compound; symmetry; functional; remark; energy of formation [eV per atom]
W5Ta5N12; P321, No. 150; GGA-PBE; doubtful: it includes the strain energy of another functional's geometry; -0.6
Al2Ir; P4/mmm; r²SCAN; -; -0.8
FeMn; Pm-3m, No. 221; PW91; doubtful: it includes the strain energy of another functional's geometry; 0.2
NbTiZrN3; P3m1, No. 156; GGA-PBE; doubtful: it includes the strain energy of another functional's geometry; -1.5
NbMo2S3Se3; P3m1; PBE+rVV10L; doubtful: it includes the strain energy of another functional's geometry; -0.9
Cu2ScAlO4; P-3m1; revPBE; -; -2.0
GeZr2TiO8; Pmm2, No. 25; AM05; doubtful: it includes the strain energy of another functional's geometry; -2.7
ordered CoGe0.25Si0.75; R3, No. 146; DFT-LDA; -; -0.6
ordered AlAs0.5Sb0.5; P-4m2, No. 115; r²SCAN; -; -0.4
PtCo2Fe3; P4/mmm, No. 123; GGA-PBEsol; -; 0.0
CdSiAsBr; P3m1, No. 156; rev-vdW-DF2; -; 0.1
L21 ZnCo2Ge; -; MACE-MPA-0 (machine-learned potential); -; -0.1
RhCuAl3; P-3m1; GGA-PBE; -; -0.6
ordered WSnSe0.5Te3.5; P3m1, No. 156; PET-OMat-S (machine-learned potential); doubtful: it includes the strain energy of another functional's geometry; 0.0
ordered CdGeS0.5Se0.5Te; Pmm2, No. 25; r²SCAN; -; -0.3
MoWCo4; F-43m; MACE-MPA-0 (machine-learned potential); -; 0.0
Fe3S4; Fd-3m, No. 227; GGA-PBEsol; -; -0.5
ordered Sn0.375Ge0.375Si0.25; Pmm2, No. 25; GGA-PBE; doubtful: it includes the strain energy of another functional's geometry; 0.1
Mn2LiO3; C2/c, No. 15; GGA-PBE; "not the ground state; doubtful: it includes the strain energy of another functional's geometry"; -1.6
ZnCu2O4; I41/a, No. 88; r²SCAN; -; -0.9
Ti2ZrN3; I4/mmm, No. 139; PET-OMAD-S (machine-learned potential); -; -1.9
LaZn2B; P6222; GGA-PBE; -; 0.0
ordered Si0.5Sn0.5; Fm-3m, No. 225; r2SCAN+rVV10; doubtful: it includes the strain energy of another functional's geometry; 0.4
Ga2GeSiO7; Cm, No. 8; SevenNet-l3i5 (machine-learned potential); -; -2.0